We ran r²SCAN on KNiGa3O6 [P-1] and found that its magnetization M is 0.18 μB per atom.